Simulation summary

When CNC(CH2)NC on Ru(0001) with 3.9 preadsorbed N atoms per nm² (in-plane cell area 1.02 nm²) is calculated with RPBE//rev-vdW-DF2 (remark: the same calculation in rev-vdW-DF2 missed its lab check on clean surfaces; the layer rearranges into a higher form than its reference, and a lower one may exist; the search may have missed a lower arrangement of the layer), the E_f [CH4(g)/NH3(g)/H2(g) reference] is 8.59 eV and the adsorption energy penalty vs. the clean surface (positive = weaker binding) is 1.18 eV.

When NiCp adsorbed on Ni-terminated δ-Ni2Si(100) (axes b < a < c) is calculated with optB88-vdW//rev-vdW-DF2 (remark: the same calculation in rev-vdW-DF2 missed its lab check), the formation energy w.r.t. Ni(s) + CH4(g) + H2(g) is 4.26 eV.

We ran HISS on interstitial H near the interface of amorphous SiO2 on amorphous InGaZnO4 (model 2) (0.4 Å into the amorphous SiO2 from interface 2, bonded to 1 O at charge +1, bonded to 1 Zn at charge -1, Fermi level at the VBM of amorphous InGaZnO4, against H2 molecules) (remark: one site in one model; the H stays a proton, with its electrons on the stack's own atoms; not checked against measurements) and found that its E_form(q = 0) is 1.49 eV.

We ran r²SCAN on nitrogen vacancy (V_N) in the vicinity of the Si4O5N2/Si(001) interface (4.1 Å into a-Si4O5N2 from interface 1, 3 Si neighbors, E_F = E_VBM(Si), N2 molecule reference) (remark: one site in one model; not checked against measurements) and found that its E_form(q = 0) is 4.88 eV.

When Ta(cyclo[CCHCHCHCH])(CO)4 adsorbed on Al-terminated Al3Ta(110) is calculated with optB88-vdW//rev-vdW-DF2 (remark: the same calculation in rev-vdW-DF2 missed its lab check), the formation energy w.r.t. Ta(s) + CH4(g) + H2O(g) + H2(g) is 11.28 eV.

We ran optB88-vdW//rev-vdW-DF2 on cyclo-C(CHC)CHCHCHCH adsorbed on Ir(111) (remark: the same calculation in rev-vdW-DF2 missed its lab check) and found that its formation energy referenced to gas-phase CH4 and H2 is 6.36 eV.

We ran optB88-vdW//rev-vdW-DF2 on CH2CNCH2(ads) on NiSi(111) with Ni/Si termination (remark: the same calculation in rev-vdW-DF2 missed its lab check; the surface itself rearranges) and found that its E_f [CH4(g)/NH3(g)/H2(g) reference] is 2.98 eV.

When oxygen interstitial (O_i) in low-density amorphous InGaZnO4, density 5.53 g/cc (where the defect of charge 0 is a peroxide species, first O coordinated to Zn at 2.09 Å and In at 2.12 Å, second to Zn at 2.14 Å and In at 2.15 Å, E_F at the bottom of the conduction band, with respect to 1/2 O2) is calculated with HSE (remark: a learned potential made the glass; not checked against measurements, and a related check on crystals missed; one site in one model), the E_form, charge state 0 is 0.90 eV and the E_form, charge state -2 is -1.95 eV.

We ran optB88-vdW//rev-vdW-DF2 on cyclo[CCHCHCHCHCH] on the Si termination of tetragonal MoSi2(112) (remark: the same calculation in rev-vdW-DF2 missed its lab check) and found that its formation energy referenced to gas-phase CH4 and H2 is 5.55 eV.

When CH3CH(CH3)O on Rh(111) is calculated with rev-vdW-DF2 (remark: this method missed its lab check), the E_f [CH4(g)/H2O(g)/H2(g) reference] is 1.54 eV.

When TiF2 adsorbed on Si-terminated C54-TiSi2(111) precovered with 8.8 Si per nm² (1.36 nm² cell) is calculated with RPBE//rev-vdW-DF2 (remark: the same calculation in rev-vdW-DF2 missed its lab check on clean surfaces), the formation energy w.r.t. Ti(s) + HF(g) + H2(g) is -3.40 eV and the adsorption energy penalty vs. the clean surface (positive = weaker binding) is -0.16 eV.

When SiH on SiCl/Mo(110) at a precoverage of 7.1 SiCl/nm² (in-plane cell area 1.12 nm²) is calculated with rev-vdW-DF2 (remark: this method missed its lab check on clean surfaces), the formation energy referenced to gas-phase SiH4 and H2 is -0.85 eV and the adsorption energy penalty vs. the clean surface (positive = weaker binding) is 0.65 eV.

When Ti(CH3CH(CH3)O)3(NH2) adsorbed on N/Ti-terminated TiN(100) is calculated with optB88-vdW//rev-vdW-DF2 (remark: the same calculation in rev-vdW-DF2 missed its lab check), the formation energy w.r.t. Ti(s) + CH4(g) + H2O(g) + NH3(g) + H2(g) is -1.92 eV.

We ran RPBE//rev-vdW-DF2 on Si(CH3)2 on Co(0001) (remark: the same calculation in rev-vdW-DF2 missed its lab check) and found that its E_f [CH4(g)/SiH4(g)/H2(g) reference] is 0.42 eV.

We ran rev-vdW-DF2 on cyclo[CCHCHCHCH] adsorbed on Hf/N-terminated HfN(100) (remark: this method missed its lab check; the program warned about an electronic state) and found that its formation energy referenced to gas-phase CH4 and H2 is 4.76 eV.

We ran HISS on In on Hf's site near the interface of amorphous HfO2 on amorphous InGaZn4O7 (5.8 Å into the amorphous HfO2 from interface 1, at a site bonded to 7 O, Fermi level at the VBM of amorphous InGaZn4O7, against tetragonal In and hcp Hf) (remark: one site in one model; a hybrid's energy for a metal is a doubtful reference; not checked against measurements) and found that its E_form(q = -1) is 9.50 eV.

When substitutional F on the O site in amorphous In-Ga-O (In:Ga = 1:2) (average over sites, Fermi energy at the conduction band bottom, with respect to ½F2 and ½O2) is calculated with HSE06 (relaxed in HSE06) (remark: a learned potential made the glass; not checked against measurements; some sites trap no further electrons), the E_form, charge state +1 is -0.44 eV.

We ran HSE06 (relaxed in HSE06) on interstitial Cl in amorphous In-Ga-O with an In/Ga atomic ratio of 2/1 (at a site where it rests at charge -1 as a chloride ion, with Cl bonded to Ga at 2.51 Å, Fermi level at the conduction band minimum, against ½Cl2) (remark: a learned potential made the glass; not checked against measurements; one site in one model) and found that its E_form, charge state -1 is -0.11 eV.

When CoCp adsorbed on Si-terminated CoSi2(111) precovered with 16.1 Si per nm² (in-plane cell area 1.12 nm²) is calculated with rev-vdW-DF2 (remark: this method missed its lab check on clean surfaces), the formation energy w.r.t. Co(s) + CH4(g) + H2(g) is 4.45 eV and the adsorption energy penalty vs. the clean surface (positive = weaker binding) is 0.39 eV.

We ran r²SCAN on F_O in amorphous In-Ga-Zn-O (In:Ga:Zn = 5:1:6) (E_F = E_CBM, chemical potentials from ½F2 and ½O2, O site with bonds of 1.90 Å to Ga, 1.97 and 2.12 Å to Zn and 2.11 Å to In before substitution) (remark: a learned potential made the glass; not checked against measurements; one site in one model; in a larger cell the conduction band may take its electrons; includes a lasting rearrangement of the glass) and found that its E_form, charge state -1 is 1.21 eV.

When holes self-trapped as a peroxide in the +2 charge state in amorphous gallium zinc oxide (Ga:Zn atomic ratio 2:1) (located within a few Å of an O atom contributing to the VBM, whose bonds were originally 1.85 Å to Ga and 1.91 and 1.94 Å to Zn, ε_F at the CBM, relative to the defect-free host) is calculated with DD-PBE0 (remark: a learned potential made the glass; not checked against measurements, and a related check on crystals missed; one site in one model), the E_form, charge state +2 is 6.68 eV.

We ran HISS on one extra H2O molecule (intact or dissociated into two OH groups) in amorphous In-Ga-Zn-O (In:Ga:Zn = 1:2:1) (at a site beside a void where it rests at charge 0 as two hydroxyls, with O bonded to Ga at 1.83 Å, In at 2.09 Å, and O bonded to In at 2.13 Å, In at 2.28 Å, Fermi level at the conduction band minimum, against water vapour) (remark: a learned potential made the glass; not checked against measurements, and a related check on crystals missed; without dispersion; one site in one model) and found that its E_form, charge state 0 is -0.95 eV.

We ran RPBE//rev-vdW-DF2 on CHNH2 on a ScSi(010) surface terminated by both Sc and Si atoms (indexed with c < a < b) (remark: the same calculation in rev-vdW-DF2 missed its lab check) and found that its E_f [CH4(g)/NH3(g)/H2(g) reference] is 2.14 eV.

When Al(N(CH3)2)Cp adsorbed on Al/Co-terminated CoAl(110) is calculated with optB88-vdW//rev-vdW-DF2 (remark: the same calculation in rev-vdW-DF2 missed its lab check), the formation energy w.r.t. Al(s) + CH4(g) + NH3(g) + H2(g) is 4.59 eV.